r²SCAN gives Na2GeO3 (space group Cmc21) an elastic constant (C44) of 46.8 GPa, an elastic constant (C55) of 35.6 GPa and an elastic constant (C66) of 17.7 GPa.
HSE gives C12H5N5O2S6 (space group P-1) a computed band gap of 0.82 eV.